Calculated properties

IrNi5 (Amm2); MS-PBEl; magnetic moment per atom: 0.66 μB per atom
Fe5Ag3PtNi (Pmm2, No. 25); HSE; magnetic moment per atom: 1.69 μB per atom
WVO4 (Pmn21), (100) surface, 7.0 Å film; r2SCAN+rVV10; magnetic moment per atom: 0.37 μB per atom
MnSn2O2Cl2 (C2/m), sheet, 2 layers; r2SCAN+rVV10 (remark: not the ground state); magnetic moment per atom: 0.71 μB per atom
Rb2MnHgCl6 (100) surface (Fm-3m, No. 225), 14.4-Å-thick slab; HSE (remark: not the ground state); magnetic moment per atom: 0.50 μB per atom
Pd5Ni4 (010) surface (Immm, No. 71), 8.0-Å-thick slab; GGA-PBEsol; magnetic moment per atom: 0.57 μB per atom
TbInS2 (C2/m, No. 12); HSE; magnetic moment per atom: 1.50 μB per atom
VPd5 (Cmmm, No. 65); GGA-PBEsol; magnetic moment per atom: 0.09 μB per atom